Calculated properties

r2SCAN+D4 predicts that GaAlSiO₅ (Cmc2₁) (remark: doubtful: it includes the strain energy of another functional's geometry) has an energy of mixing from Al2SiO5 and Ga2SiO5 in the Cmcm structure of 3.969 meV/atom.